First-principles data

1. excess Ru atom in non-crystalline TiSi2O6, net charge 0, mean of the cells: DFT (r2SCAN) (remark: not checked against measurements; a learned potential made the glass; an electronic state is unsure; charge or spin leaves the guest in some cells; a saddle is unconfirmed; a lower path may be missing) barrier to migrate 10 Å from its lowest site 1.62 eV
2. indium monophosphide (InP), hafnium interstitial defect (Hf_i), in the lowest-energy configuration along its migration path: DFT (PBEsol) (remark: the same calculation in r2SCAN missed its lab check) relaxation volume (charge +4, Fermi level at the valence band top) 36.8 Å³, relaxation volume (charge +4, Fermi level at the conduction band bottom) 88.2 Å³
3. hafnium zirconate (HfZrO4) (Pc, no. 7), hydrogen-fluorine pair (H_i–F_O), at an O site coordinated by 1 Hf and 2 Zr (mean distance 2.11 Å), magnetic moment 0 μB in charge state 0 and 1 μB in charge state -1: HISS (remark: one charge is never the lowest (negative U); from an extrapolated curve; such barriers missed their lab check, and real ones can be far lower) classical capture barrier from the configuration-coordinate curves (electron capture at charge 0) 0.02 eV, Marcus capture barrier (electron capture at charge 0) 0.02 eV
4. germanium (Ge), sulfur-carbon pair (SGe–CGe), at the measured lattice, charge +1, spin 1/2, about C3v symmetry, nucleus: Ge with 1 C at 2.00 Å and 3 Ge at 2.46 to 2.50 Å, 2.0 Å from the atom with the most spin, mean of 3 alike: hybrid DFT (HSE06) net spin on the atom (in its Voronoi cell) -0.012 electrons, net s spin on the atom (in its PAW sphere) -0.004 electrons, net p spin on the atom (in its PAW sphere) -0.021 electrons, net d spin on the atom (in its PAW sphere) 0.011 electrons
5. Na_1 on monolayer MoSe2: DFT (PBEsol) (remark: the same calculation in r2SCAN+rVV10 missed its lab check on barriers) hopping diffusion barrier in the easiest direction 0.071 eV
6. reaction of H3PO4 with Y(OH)2(H2O)–OY(OH)2(H2O) (model compound for Y2O3) that cleaves the Y–O linkage in aqueous solution, 3 extra explicit H2O, [etchant] = 1 M, incoming ligand coordinates to the metal first: LC-ωPBE-D3(BJ)/SMD//B3LYP-D4 (remark: this method missed its lab check; includes the metal's uptake of water; the metal may hold too few waters; forms with a further bridge, which can be much lower, were left out) Gibbs energy of the reactant complex relative to the separated reactants (25 °C) -138.1 kJ/mol, Gibbs energy of the first intermediate relative to the separated reactants (with the bond whole and a new group other than water on the metal, 25 °C) -168.2 kJ/mol, Gibbs energy of the product complex relative to the separated reactants (25 °C) -149.5 kJ/mol
7. NO on a fluorinated bixbyite In2O3(111) slab with 3.4 F in bridging sites per nm², molecular adsorption, coverage 0.56 nm⁻²: RPBE-D3//r2SCAN+rVV10 (remark: not checked against measurements; a self-trapped state could be lower; the gap nearly closes, so it's sensitive to the cell and method; a bond of the surface opens) adsorption energy (negative if bound) -0.20 eV
8. reaction Ru(C2H4)Cp(CO)2* → RuCp(CO)2* + C2H4* on Ru(0001): RPBE//rev-vdW-DF2 (remark: a ligand is bound by another atom than usual; an adsorbate's ring lies on the surface, and has nearly left its metal; the path may rise further; only an estimate, as no saddle converged) activation barrier from the adsorbed reactant 0.79 eV
9. zirconium boride (ZrB2) (P6/mmm, no. 191), titanium diffusion by exchange with a vacancy, substitutional on the Zr site, paired with V_Zr: DFT (r2SCAN) (remark: not checked against measurements; may not be converged with the cell's size) solute-vacancy binding energy (positive if they attract) 0.06 eV
10. the aqueous oxidation of the Si-Si bond of SiHF2-SiH3 (a cluster model of silicon) by peracetic acid with HF, 3 further explicit waters, etchant at 1 mol/L, its parts already together, multistep oxidation: LC-ωPBE-D3(BJ)/SMD//B3LYP-D4 (remark: this method missed its lab check) Gibbs energy of the reactant complex relative to the separated reactants (25 °C) 19.2 kJ/mol, Gibbs energy of the first transition state relative to the separated reactants (Si-O forms and 3 H transfers, 25 °C) 30.7 kJ/mol, Gibbs energy of the intermediate relative to the separated reactants (adduct, 25 °C) 31.2 kJ/mol, Gibbs energy of the second transition state relative to the separated reactants (Si-O forms, Si-Si breaks, O-O breaks and H transfer, 25 °C) 70.9 kJ/mol, Gibbs energy of the product complex relative to the separated reactants (25 °C) -537.6 kJ/mol
11. amorphous SiO2 with 4.1 F per nm², N atom (bonded to 2 C and Hf; one of 3 alike) of intact adsorbed Hf(NEtMe)4, coverage 0.69 per nm²: HSE06 ΔSCF on r2SCAN+rVV10 geometries (remark: not checked against measurements; one small patch, and a learned potential made the glass; the surface is metastable, as it has a lower form) core-level N 1s binding-energy shift (relative to N bonded to 2 C and Hf in gaseous Hf(NEtMe)4) 0.60 eV
12. magnesium monoxide (MgO), vacancy-gallium pair (VO–GaMg), charge 0, spin 1/2, about C4v symmetry, nucleus: Mg with 5 O at 2.06 to 2.11 Å, 2.86 Å from the atom with the most spin, mean of 4 alike: hybrid DFT (HSE06) (remark: the isotropic part lacks core polarization) isotropic ²⁵Mg hyperfine coupling a -6.43 MHz, axial ²⁵Mg hyperfine coupling b (A∥ = a + 2b) -0.75 MHz